Calculations on Ir1 Pt10 Rh1 (I4/mmm) (at 4.5 GPa) with r2SCAN+SOC yield a near-Fermi-level density of states (DOS, window half-width ≈ 0.4 eV) of 1.326 states/eV per atom.